Simulation summary

formula  space group  theory  E_form [eV/atom]
zircon-type LuVO4  I41/amd, No. 141  r2SCAN  -3.25